{"compound": "amorphous Ga-Zn oxide (Ga:Zn = 1:1)", "system": "O atom (neighbours Ga at 1.88 Å (which has 3 O), Ga at 1.91 Å (4 O), Zn at 2.11 Å (4 O); 2.83 Å from the defect) at an O vacancy holding one H (charge 0; as H on metal; the missing O was bonded to 1 Ga and 3 Zn; nearest metals Zn at 2.0 Å, Zn at 2.0 Å, Ga at 2.0 Å, Zn at 2.1 Å and Zn at 3.6 Å)", "method": "LAK on r2SCAN geometries", "remark": "not checked against measurements; a learned potential made the glass; this form is never the stable one in HSE06", "isotropic component of the ¹⁷O hyperfine tensor [MHz]": -101, "¹⁷O HFC tensor principal value of least magnitude [MHz]": -84.0, "intermediate-magnitude ¹⁷O A-tensor principal component [MHz]": -85.0, "principal value of A(¹⁷O) with the largest magnitude [MHz]": -134}
{"compound": "clean Mo(110)", "system": "reaction MoO2Br2 → MoO2Br* + Br* at a full inhibitor layer of acetylacetone (enol) (bound by Hacac → C5H7O2* + ½ H2; 3.3 per nm²), at a gas pressure of 10 Pa, in a 1.54 nm² simulation cell", "method": "transition-state theory on optB88-vdW//r2SCAN+rVV10", "remark": "not checked against measurements; from a constrained structure, not a true saddle; the adsorbed precursor is ionized, so this holds only at about one per cell; the inhibitors move aside, over an unknown barrier; the top may be a constrained point on the way into the layer; with estimated vibrations", "log₁₀ of the net reaction rate per surface site (s⁻¹) at 250 °C, side reactions ignored": -16.0, "log₁₀ of the net reaction rate per surface site (s⁻¹) at 400 °C, side reactions ignored": -12.7, "log₁₀ of the net reaction rate per surface site (s⁻¹) at 550 °C, side reactions ignored": -10.5}